PBEsol gives a (10-11) slab of kotulskite (PdTe) a surface energy γ of 0.53 J/m2.

PBEsol predicts that the (401) Tl₂Ho₅Sb₂ surface (Cmce, No. 64) has a surface energy γ of 1.11 J/m2.

r²SCAN+rVV10 predicts that the (01-15) In₃Cd₂Li₃ surface (R3m, No. 160) has a surface energy γ of 0.62 J/m2.

r²SCAN+rVV10 gives the (110) SnNi₂Mg₂ surface (Immm, No. 71) (nonmagnetic calculation) a surface energy γ of 1.30 J/m2.

r2SCAN predicts that the (101) Cu₃Pd₄La₂ surface (Cmce, No. 64) has a surface energy γ of 1.29 J/m2.

r2SCAN gives the (210) MoZrGe surface (Pnma, No. 62) a surface energy γ of 1.94 J/m2.

r²SCAN+rVV10 gives the (10-1) In₃SbS₆ surface (P2₁/m, No. 11) a surface energy γ of 0.25 J/m2.

r2SCAN gives the (100) TiCu₄Te₄ surface (P-43m, No. 215) a surface energy γ of 0.33 J/m2.